First-principles data

crystal & symmetry & case & functional & result \\
\hline
SnPb3O4 & I4mm & -1.2% biaxial strain in the (001) plane & SCAN & reciprocal of the direction-averaged inverse hole effective mass 1.794 mₑ \\
AlScGaInO$_{6}$ & #8 & pressure: 5 GPa & PET-MAD-S 1.6 (machine-learned potential) & cell volume per atom 11 Å3/atom \\
TaLuCa$_{2}$O$_{6}$ & #123 & - & vdW-DF-cx & cell volume per atom 14 Å3/atom \\
GaAgSeTe & #9 & under biaxial strain of -2.4% in the (001) plane & PBE & m$_{e}$* 0.05 mₑ \\
Ga4P3As & P-4m2 & - & PBE & reciprocal of the direction-averaged inverse hole effective mass 0.164 mₑ \\
AlScBi$_{2}$O$_{6}$ & #123 & - & PBEsol & incompressibility 182 GPa \\
ordered TlInI$_{0.5}$Cl$_{0.5}$Br & #99 & -3.6% axial strain in the [110] direction & PBE & lattice parameter a 5.695 Å; c-axis lattice parameter 8.566 Å; mass density 5.748 g/cc; average nearest-neighbour interatomic distance 3.257 Å; smallest first-neighbour distance of bromine 3.222 Å; largest Br–ligand distance in the first coordination shell 4.391 Å \\
ordered Ga$_{0.8}$Al$_{0.2}$P$_{0.2}$Sb$_{0.8}$ & #8 & - & LDA & E$_{f}$ -0.2 eV/atom \\